Calculated properties

PBEsol predicts that Ag10PtAu in Fmmm (+1.5% biaxial strain in the (100) plane) has a mean atomic volume of 16.7 Å3/atom.
r2SCAN gives ZrIr2Pt in Cmmm a mean atomic volume of 15.7 Å3/atom.